Simulation summary

| compound | symmetry | case | method | remark | surface energy [J/m²] |
|---|---|---|---|---|---|
| zinc-blende AlAs | F-43m, cubic | (1 1 0) surface, 12.2 Å thick layer | PBEsol+D3(BJ) | doubtful: it includes the strain energy of another functional's geometry | 1.09 |
| beta-Pt2Si | - | (10-10) surface, 22.5 Å thick layer | r²SCAN | doubtful: the cells may differ in a second way, such as a distortion that only some of them made, so their differences needn't come from the stated change | 1.52 |
| Cs2NF | Imm2 | (100) surface, 7.4 Å film | r²SCAN | doubtful: it includes the strain energy of another functional's geometry | -0.12 |
| monoclinic AlNbO4 | - | (0 0 1) surface, 18.7 Å thick layer | SevenNet-l3i5 (machine-learned potential) | - | 0.68 |
| HfP | Fm-3m, cubic | (0 0 1) surface, 10.5 Å thick layer | PBE | - | 0.78 |
| InGaSbAs | R3m, rhombohedral | (11-20) surface, 8.6 Å thick layer | PET-OMat-S+D3(BJ) (machine-learned potential) | - | 0.65 |
| monoclinic Cr3Te4 | - | (0 0 1) surface, 12.3 Å thick layer | PBE | - | 0.78 |
| Al4P2AsSb | R3m, rhombohedral | (11-20) surface, 6.1 Å thick layer | PET-MAD-S 1.6 (machine-learned potential) | - | 0.81 |